Calculated properties

Compound & Space group & System & Functional & Remark & ¹⁷O HFC principal value A_ii (lowest in magnitude) [MHz] & ¹⁷O HFC principal value A_ii (second largest in magnitude) [MHz] & Largest-magnitude principal value of the ¹⁷O hyperfine tensor [MHz] & Core-polarisation term of the isotropic ¹⁷O HFCC [MHz] \\
\hline
beta-Ga2O3 & C2/m & Ca on Ga's site next to Hf on Ga's site, charge +1, spin 1/2, on the Ga site with 6 O at a mean 2.00 Å and the Ga site with 6 O at a mean 2.00 Å, about C1 symmetry, nucleus: O with 3 Ga at 1.84 to 1.97 Å, 2.77 Å from the atom with the most spin & HSE & - & -2.46 & -2.74 & -37.9 & 9.79 \\
α-Al2O3 & R-3c & Ca on Al's site next to Ge on Al's site, charge +1, spin 1/2, about C1 symmetry, nucleus: O with 4 Al at 1.87 to 2.18 Å and 1 O at 2.12 Å, with the most spin & HSE & - & 20.9 & 21.1 & -222 & 68.1 \\
monoclinic HfO2 & P21/c & Lu on Hf's site, charge 0, spin 1/2, about C1 symmetry, nucleus: O with 2 Hf at 2.11 to 2.21 Å and 1 Lu at 2.25 Å, with the most spin & HSE & a lower, rearranged state exists & 75.2 & 76.1 & -282 & 101 \\
rutile GeO2 & P42/mnm & Hg on Ge's site, charge +1, spin 1/2, about D2h symmetry, nucleus: O with 3 Ge at 1.86 to 1.89 Å, 4.38 Å from the atom with the most spin, mean of 2 alike & HSE & - & -5.19 & -5.35 & -27.0 & 5.80 \\